{"compound": "CoPdNi(1 1 0)", "space_group": "I4mm, tetragonal", "system": "7.3 Å thick film", "method": "PBEsol", "density of states within about 0.2 eV of the Fermi energy [states/eV per atom]": 1.233, "spin polarization near the Fermi level [%]": -73.94, "largest local magnetic moment (spin contribution) [μ_B]": 1.996}
{"compound": "TiVO₄", "space_group": "Cmmm, orthorhombic", "method": "LDA", "density of states within about 0.2 eV of the Fermi energy [states/eV per atom]": 0.512, "spin polarization near the Fermi level [%]": 89.11, "largest local magnetic moment (spin contribution) [μ_B]": 0.891}
{"compound": "Pd7Se2", "space_group": "P21/c", "system": "(010) surface, 10.7 Å film", "method": "r2SCAN", "density of states within about 0.2 eV of the Fermi energy [states/eV per atom]": 0.556}
{"compound": "CaF2-type CoSi₂(1 1 1)", "system": "18.4 Å thick film", "method": "LDA", "density of states within about 0.2 eV of the Fermi energy [states/eV per atom]": 0.484}
{"compound": "Pd₄Se(0 0 1)", "space_group": "P4̄2₁c, tetragonal", "system": "5.6 Å thick film", "method": "PBEsol", "density of states within about 0.2 eV of the Fermi energy [states/eV per atom]": 0.818}
{"compound": "PbBi(1 1 0)", "space_group": "P4/mmm, tetragonal", "system": "15.0 Å thick film", "method": "r2SCAN+SOC", "density of states within about 0.2 eV of the Fermi energy [states/eV per atom]": 0.558}
{"compound": "Na4IrO4", "space_group": "I4/m", "system": "(001) surface, 9.5 Å film", "method": "PBE", "remark": "doubtful", "density of states within about 0.2 eV of the Fermi energy [states/eV per atom]": 1.273, "largest local magnetic moment (spin contribution) [μ_B]": 0.275}
{"compound": "LiFeAs", "system": "(100) slab, approximately 8 Å thick, with Na on the outermost Li sites", "method": "LDA", "density of states within about 0.2 eV of the Fermi energy [states/eV per atom]": 0.632, "spin polarization near the Fermi level [%]": -27.64, "largest local magnetic moment (spin contribution) [μ_B]": 1.819}
{"compound": "MnAlGe", "system": "(100) film, about 10 Å thick", "method": "vdW-DF2", "density of states within about 0.2 eV of the Fermi energy [states/eV per atom]": 0.519, "spin polarization near the Fermi level [%]": -10.16, "largest local magnetic moment (spin contribution) [μ_B]": 2.875}
{"compound": "Si2GeSn", "space_group": "R3m", "method": "PBEsol", "remark": "doubtful", "density of states within about 0.2 eV of the Fermi energy [states/eV per atom]": 0.067}
{"compound": "C11b NbSi₂(1 0 0)", "system": "8.2 Å thick film", "method": "r2SCAN", "density of states within about 0.2 eV of the Fermi energy [states/eV per atom]": 0.473}
{"compound": "NbW₃S₄Se₄", "space_group": "R3m, rhombohedral", "system": "ultrathin sheet, 1L nanosheet", "method": "PBE+D3(BJ)", "density of states within about 0.2 eV of the Fermi energy [states/eV per atom]": 0.427}